Compound & Symmetry & Case & Theory & Result \\
\hline
WRu3Al2 & P4/mmm & (101) surface plane, 11.4 Å thick layer & TASK & workfunction 3.81 eV \\
CsYbS2 & P6_3/mmc & Br_S, 1-in-16 replacement & r2SCAN & lattice constant a 4.080 Å; c 16.03 Å; average distance from the dopant site to its 3 nearest neighbors 2.975 Å; ΔV/V (per-atom volumes) 1.373 % \\
Cu3SbS4 & P-43m & Ge_Sb, 1-in-4 replacement & LDA & electronic density of states near the Fermi level (within about 0.4 eV) 0.423 states/eV per atom \\
Al5P2Sb3 & R3m & (11-20) surface plane, 6.2 Å thick layer & r2SCAN & E_vac − E_CBM 4.92 eV \\